| Formula | Case | Method | Remark | Initial-state O 1s binding energy relative to the average for oxygen in the defect-free film [eV] | Initial-state O 1s core-level shift (CLS) from the same atom's binding energy in the pristine structure [eV] |
|---|---|---|---|---|---|
| amorphous InGaZnO<sub>4</sub> | O atom (bonded to 2 In, 1 Ga and 1 Zn; 3.69 Å from the defect) at an O vacancy holding one H (charge -1; as H on metal; the missing O was bonded to 1 In, 1 Ga and 1 Zn; nearest metals Ga at 1.4 Å, In at 1.7 Å, Zn at 2.2 Å, Zn at 3.3 Å and In at 3.5 Å) | DFT (r2SCAN) | not checked against measurements; a learned potential made the glass; metals trap two of the electrons, and in HSE06 such forms are almost never as stable as charge +1; without the cell's charged background, about 0.2 eV higher per unit of positive charge; with the core hole its sign may differ | -0.20 | 0.08 |